DFT results

Calculations on TlAgThSe$_{3}$ (Cmcm, orthorhombic) with r2SCAN+rVV10 yield a square root of the per-axis mean-square displacement (MSD) of Tl at 298 K of 0.198 Å, a square root of the per-axis mean-square displacement (MSD) of Ag at 298 K of 0.140 Å, a square root of the per-axis mean-square displacement (MSD) of Th at 298 K of 0.097 Å and a square root of the per-axis mean-square displacement (MSD) of Se at 298 K of 0.111 Å.
With DFT-r2SCAN, we obtain for Sc3CoC4 (Immm) a square root of the per-axis mean-square displacement (MSD) of Sc at 298 K of 0.058 Å, a square root of the per-axis mean-square displacement (MSD) of Co at 298 K of 0.058 Å and a square root of the per-axis mean-square displacement (MSD) of C at 298 K of 0.064 Å.